{"compound": "Al6C3N2", "space_group": "R-3m", "system": "at a pressure of 12 GPa", "method": "SCAN+rVV10", "calculated E_gap [eV]": 0.00}
{"compound": "MnCu2Zn", "space_group": "P4/mmm", "method": "PBEsol", "calculated E_gap [eV]": 0.00}